Calculated properties

[TASK on r2SCAN geometries] heavily doped CdTe (F-43m) with 3.12% substitution of Cd by Cu ([Cu] = 4.5×10²⁰ cm⁻³), periodic array of neutral dopants, at the undoped r2SCAN+rVV10 lattice, no spin-orbit coupling (remark: not checked against measurements): E_VBM − EF = 0.087 eV, distance of the Fermi level below the bottom of the conduction band = 1.955 eV
[LAK on r2SCAN geometries] heavily doped AlSb (F-43m) with 1.56% substitution of Al by Cd ([Cd] = 2.7×10²⁰ cm⁻³), periodic array of neutral dopants, at the undoped r2SCAN+rVV10 lattice, no spin-orbit coupling (remark: not checked against measurements): E_VBM − EF of the pure host at equal hole concentration with a homogeneous compensating background charge = 0.115 eV